Calculations on Rh3Si (space group I4/mcm) with MACE-MPA-0 (machine-learned potential) yield a lowest optical phonon at the zone centre (negative if imaginary) of 39.36 cm⁻¹.

Calculations on SrMg2SnSi (space group I4mm) with PET-MAD-S 1.6 (machine-learned potential) yield a lowest optical phonon at the zone centre (negative if imaginary) of 98.31 cm⁻¹.

With PET-OMat-S (machine-learned potential), we obtain for Pd5Cu4 (space group I4/mmm) a lowest optical phonon at the zone centre (negative if imaginary) of 102.5 cm⁻¹.

Calculations on Ba5Sr4 (space group I4/mmm) with PET-MAD-S 1.6 (machine-learned potential) yield a lowest optical phonon at the zone centre (negative if imaginary) of 19.40 cm⁻¹.

With PET-MAD-S 1.6+D3(BJ) (machine-learned potential), we obtain for TaOsSb (space group F-43m) a lowest optical phonon at the zone centre (negative if imaginary) of 176.8 cm⁻¹.

With DFT (PBEsol), we obtain for Mg5IrPd4 (space group P4/mmm) a lowest optical phonon at the zone centre (negative if imaginary) of 58.80 cm⁻¹.

With DFT (PBEsol), we obtain for CaMn2NP (space group Cmcm) a lowest optical phonon at the zone centre (negative if imaginary) of 168.0 cm⁻¹.

Calculations on NaIrS2 (space group P-3m1) with vdW-DF3-opt2 yield a lowest optical phonon at the zone centre (negative if imaginary) of 122.6 cm⁻¹.

Calculations on NbRuRhAl (space group P4mm) with DFT (PBEsol) yield a lowest optical phonon at the zone centre (negative if imaginary) of 134.4 cm⁻¹.

With SevenNet-0 (machine-learned potential), we obtain for La3Rh2PtSn3 (space group P-62m) a lowest optical phonon at the zone centre (negative if imaginary) of 54.80 cm⁻¹.

With PET-MAD-S 1.6 (machine-learned potential), we obtain for AgCu2Al2 (space group P4/mbm) a lowest optical phonon at the zone centre (negative if imaginary) of 47.52 cm⁻¹.

Calculations on CdGePAs (space group Cc) with SevenNet-0 (machine-learned potential) yield a lowest optical phonon at the zone centre (negative if imaginary) of 44.06 cm⁻¹.

Calculations on Zr3CoAl3Sn2 (space group P-62m) with MACE-MPA-0 (machine-learned potential) yield a lowest optical phonon at the zone centre (negative if imaginary) of 97.43 cm⁻¹.

With PET-OMat-S (machine-learned potential), we obtain for Fe4Co3Pd (space group I4_1/amd) a lowest optical phonon at the zone centre (negative if imaginary) of 51.67 cm⁻¹.

Calculations on La2ScZn (space group P4mm) with DFT (PBEsol) yield a lowest optical phonon at the zone centre (negative if imaginary) of 65.39 cm⁻¹.

With DFT (PBEsol), we obtain for Ir3Zn (space group I4/mmm) a lowest optical phonon at the zone centre (negative if imaginary) of 138.8 cm⁻¹.

Calculations on Ta4Nb5 (space group I4/mmm) with MACE-MPA-0 (machine-learned potential) yield a lowest optical phonon at the zone centre (negative if imaginary) of 81.69 cm⁻¹.

Calculations on YHBrI (space group P6_3mc) with rVV10 yield a lowest optical phonon at the zone centre (negative if imaginary) of 18.39 cm⁻¹.

With DFT (PBEsol), we obtain for TlInF3 (space group I4/mmm) a lowest optical phonon at the zone centre (negative if imaginary) of 23.50 cm⁻¹.

Calculations on Ba2PtAl (space group R3m) with DFT (PBEsol) yield a lowest optical phonon at the zone centre (negative if imaginary) of 49.43 cm⁻¹.

Calculations on InSnBi (space group I4mm) with DFT (PBEsol) yield a lowest optical phonon at the zone centre (negative if imaginary) of 42.03 cm⁻¹.

With r2SCAN meta-GGA, we obtain for HgAsP (space group R3m) a lowest optical phonon at the zone centre (negative if imaginary) of 17.58 cm⁻¹.

Calculations on Ti2NbRu6Al3 (space group P-3m1) with PET-MAD-S 1.6 (machine-learned potential) yield a lowest optical phonon at the zone centre (negative if imaginary) of 104.5 cm⁻¹.

Calculations on YScPd2 (space group Fm-3m) with SevenNet-l3i5 (machine-learned potential) yield a lowest optical phonon at the zone centre (negative if imaginary) of 12.62 cm⁻¹.

With PET-OMat-S (machine-learned potential), we obtain for BeCd2SeTe2 (space group I-4m2) a lowest optical phonon at the zone centre (negative if imaginary) of 42.10 cm⁻¹.

Calculations on WMo4S4Se6 (space group Cm) with MACE-MPA-0+D3(BJ) (machine-learned potential) yield a lowest optical phonon at the zone centre (negative if imaginary) of 50.58 cm⁻¹.

With DFT (PBEsol), we obtain for Sc4PtAu2Zn (space group R-3m) a lowest optical phonon at the zone centre (negative if imaginary) of 30.46 cm⁻¹.

Calculations on Mg3Y4Ru2 (space group P2/m) with SevenNet-0 (machine-learned potential) yield a lowest optical phonon at the zone centre (negative if imaginary) of 74.75 cm⁻¹.

With DFT (PBEsol), we obtain for Ag3MnF7 (space group Cm) a lowest optical phonon at the zone centre (negative if imaginary) of 28.64 cm⁻¹.

With DFT (PBEsol), we obtain for Sc2HfIn3 (space group P4/mmm) a lowest optical phonon at the zone centre (negative if imaginary) of 65.32 cm⁻¹.

With SevenNet-l3i5 (machine-learned potential), we obtain for V2PtNi8 (space group C2/m) a lowest optical phonon at the zone centre (negative if imaginary) of 105.8 cm⁻¹.

Calculations on InMnGaF6 (space group P312) with PET-OMat-S (machine-learned potential) yield a lowest optical phonon at the zone centre (negative if imaginary) of 54.34 cm⁻¹.